Computed values

perovskite-structured CaTiO3, Pnma phase, (110) film biaxially strained by -2%, pseudocubic setting with a ≤ b | PBEsol on r²SCAN+rVV10 geometries (remark: not checked against measurements) | ⟨Z*aa⟩ of O: -3.11 e | mean Born charge of oxygen in the b direction: -3.11 e | ⟨Z*cc⟩ of O: -3.17 e
RP-structured Sr4Ti3O10, (001) film at -1% biaxial strain, space group Cmce, the ideal Ruddlesden-Popper cell's axes a ≤ b | PBEsol on r²SCAN+rVV10 geometries (remark: not checked against measurements) | ⟨Z*aa⟩ of O: -3.16 e | mean Born charge of oxygen in the b direction: -3.16 e | ⟨Z*cc⟩ of O: -2.88 e
(Y, F) co-doped anatase TiO2 (2 Y_Ti + 2 F_O in 8 f.u.), most stable configuration found, cell and ions fully relaxed, P-1 symmetry, ideal anatase axes (a ≤ b) | PBEsol on r²SCAN+rVV10 geometries (remark: not checked against measurements; the anatase cell is partly reconstructed) | ⟨Z*aa⟩ of O: -2.51 e | mean Born charge of oxygen in the b direction: -3.06 e | ⟨Z*cc⟩ of O: -2.84 e | ⟨Z*aa⟩ of F: -3.51 e | mean Born charge of fluorine in the b direction: -0.91 e | ⟨Z*cc⟩ of F: -0.82 e
perovskite-structured BaZrO3, (001) film at +3% biaxial strain, space group Ima2, pseudocubic axes a ≤ b | PBEsol on r²SCAN+rVV10 geometries (remark: not checked against measurements; its symmetry isn't settled) | ⟨Z*aa⟩ of O: -2.89 e | mean Born charge of oxygen in the b direction: -2.89 e | ⟨Z*cc⟩ of O: -3.05 e
RP-structured Sr4Zr3O10, fully relaxed, space group P21/c, axes of the ideal Ruddlesden-Popper cell with a ≤ b | PBEsol on r²SCAN+rVV10 geometries (remark: not checked against measurements; the Ruddlesden-Popper cell can't hold tilts that may lower it) | ⟨Z*aa⟩ of O: -2.74 e | mean Born charge of oxygen in the b direction: -2.74 e | ⟨Z*cc⟩ of O: -2.69 e
perovskite LaInO3, stress-free, space group Pnma, pseudocubic axes a ≤ b ≤ c | PBEsol on r²SCAN+rVV10 geometries (remark: not checked against measurements) | ⟨Z*aa⟩ of O: -2.42 e | mean Born charge of oxygen in the b direction: -2.56 e | ⟨Z*cc⟩ of O: -2.56 e
rutile TiO2 with 2 Y for Ti and 1 O vacancy in 8 formula units, lowest arrangement found, (110) film clamped to the lattice of SnO2, space group Imm2, the ideal rutile cell's axes a ≤ b | PBEsol on r²SCAN+rVV10 geometries (remark: not checked against measurements; for one orientation of the dopants) | ⟨Z*aa⟩ of O: -2.62 e | mean Born charge of oxygen in the b direction: -2.62 e | ⟨Z*cc⟩ of O: -2.99 e
SrTiO3–CaHfO3 perovskite superlattice with (111) orientation, 1 and 1 cation planes in turn, stress-free, space group Pc, pseudocubic axes a ≤ b ≤ c | PBEsol on r²SCAN+rVV10 geometries (remark: not checked against measurements) | ⟨Z*aa⟩ of O: -2.91 e | mean Born charge of oxygen in the b direction: -2.92 e | ⟨Z*cc⟩ of O: -2.92 e
(B, H) co-doped anatase TiO2 (1 B_Ti + 1 H_i in 8 f.u.), relaxed to zero stress, lowest-energy configuration sampled, SG P1, axes as in ideal anatase, a ≤ b | PBEsol on r²SCAN+rVV10 geometries (remark: not checked against measurements) | ⟨Z*aa⟩ of O: -2.85 e | mean Born charge of oxygen in the b direction: -2.98 e | ⟨Z*cc⟩ of O: -2.53 e | ⟨Z*aa⟩ of H: 0.94 e | mean Born charge of hydrogen in the b direction: 0.97 e | ⟨Z*cc⟩ of H: 0.54 e
(001)-oriented TiO2/SnO2 superlattice in the rutile structure, 7 and 1 cation planes in turn, stress-free, space group Pmna, the ideal rutile cell's axes a ≤ b | PBEsol on r²SCAN+rVV10 geometries (remark: not checked against measurements) | ⟨Z*aa⟩ of O: -2.95 e | mean Born charge of oxygen in the b direction: -2.95 e | ⟨Z*cc⟩ of O: -3.53 e
anatase cell of 8 TiO2 units with 4 Al and 4 Ta occupying Ti positions, most stable configuration found, cell and ions fully relaxed, P2/c symmetry, ideal anatase axes (a ≤ b) | PBEsol on r²SCAN+rVV10 geometries (remark: not checked against measurements) | ⟨Z*aa⟩ of O: -2.30 e | mean Born charge of oxygen in the b direction: -2.30 e | ⟨Z*cc⟩ of O: -2.28 e
perovskite CaZrO3, (001) film at -2% biaxial strain, space group P21/m, pseudocubic axes a ≤ b | PBEsol on r²SCAN+rVV10 geometries (remark: not checked against measurements) | ⟨Z*aa⟩ of O: -2.78 e | mean Born charge of oxygen in the b direction: -2.69 e | ⟨Z*cc⟩ of O: -2.74 e
rutile-phase TiO2 containing 2 Sc in place of Ti and 1 vacant O site per 8 formula units, lowest-energy configuration found, (110) film under 0% biaxial strain, space group Imm2, ideal rutile axes with a ≤ b | PBEsol on r²SCAN+rVV10 geometries (remark: not checked against measurements; for one orientation of the dopants) | ⟨Z*aa⟩ of O: -2.70 e | mean Born charge of oxygen in the b direction: -2.70 e | ⟨Z*cc⟩ of O: -3.12 e
rutile TiO2 with 2 Nd for Ti and 1 O vacancy in 8 formula units, lowest arrangement found, stress-free, space group P1, the ideal rutile cell's axes a ≤ b | PBEsol on r²SCAN+rVV10 geometries (remark: not checked against measurements; the rutile cell is partly reconstructed) | ⟨Z*aa⟩ of O: -2.42 e | mean Born charge of oxygen in the b direction: -2.50 e | ⟨Z*cc⟩ of O: -2.81 e
TiO2:Al,H (rutile, 1 Al_Ti + 1 H_i in 8 f.u.), lowest-energy configuration sampled, (110) thin film at -2% biaxial epitaxial strain, space group P1, axes referred to ideal rutile with a ≤ b | PBEsol on r²SCAN+rVV10 geometries (remark: not checked against measurements) | ⟨Z*aa⟩ of O: -2.72 e | mean Born charge of oxygen in the b direction: -2.79 e | ⟨Z*cc⟩ of O: -3.25 e | ⟨Z*aa⟩ of H: 0.95 e | mean Born charge of hydrogen in the b direction: 0.57 e | ⟨Z*cc⟩ of H: 0.41 e
rutile-phase TiO2 containing 2 Al in place of Ti and 1 vacant O site per 12 formula units, one quasi-random supercell, fully relaxed lattice, P1 symmetry, parent rutile axes a ≤ b | PBEsol on r²SCAN+rVV10 geometries (remark: not checked against measurements) | ⟨Z*aa⟩ of O: -2.84 e | mean Born charge of oxygen in the b direction: -2.82 e | ⟨Z*cc⟩ of O: -3.29 e